formula & symmetry & case & functional & remark & result \\
\hline
hexagonal BN & - & Al_B, using elemental reference phases for the atomic chemical potentials & r²SCAN+rVV10 with HSE06 band edges & not converged with the cell's size; not checked against measurements & ΔHf (EF = E_VBM + Eg/2) 2.39 eV; ground-state defect charge for EF − EV = Eg/2 0.00 e \\
tungstenite (WS2) & P63/mmc & Cr_W, using elemental reference phases for the atomic chemical potentials & HSE06 & a hybrid suits this metal reservoir poorly; not checked against measurements & ΔHf (EF = E_VBM + Eg/2) 1.55 eV; ground-state defect charge for EF − EV = Eg/2 0.00 e; energy of formation for net charge 0 with the electron chemical potential at the VBM 1.55 eV; energy of formation for net charge -1 with the electron chemical potential at the VBM 2.45 eV \\